{"formula": "(101) surface of α-cristobalite SiO₂ with 4.9 Q³ silanols/nm²", "case": "band of the O-H stretch of weakly hydrogen-bonded OH bonded to Si (the higher in wavenumber of 2 such; 2 modes per cell) at the reacting site before the step O-H* + SiMe2(NMe2)2 → O-SiMe(NMe2)2* + CH4, 1.6 nm² cell", "xc": "GGA-PBEsol", "avg. bond length (stretching bonds) [Å]": 0.979}